DFT results

Q: What does LAK on r2SCAN geometries give for a Ga atom (bonded to 5 O; 3.65 Å from the defect) at interstitial H (charge -1; as H on metal; nearest metals Ga at 1.7 Å, Zn at 1.8 Å, Zn at 2.1 Å, Zn at 3.3 Å and Ga at 3.7 Å) in low-density a-InGaZnO4 (ρ = 5.53 g/cm³) (remark: such values missed their lab check; a learned potential made the glass; usually not the lowest form at this charge; includes a lasting rearrangement of the glass)?
A: The gallium-71 quadrupolar coupling C_Q is -25.2 MHz.